Simulation summary

According to LAK on r2SCAN geometries, an H atom (neighbours Zn at 1.69 Å (which has 4 O), Ga at 2.10 Å (4 O); nearest O at 2.20 and 2.25 Å) with the most spin in its sphere at interstitial H (charge 0; as H on metal; nearest metals Zn at 1.7 Å, Ga at 2.1 Å, Zn at 2.8 Å, Ga at 3.2 Å and In at 3.4 Å) in amorphous InGaZnO4 quenched at 3 K/ps (remark: a learned potential made the glass; this form is never the stable one in HSE06) has a s-orbital spin population in the atom's PAW sphere of 0.228 electrons.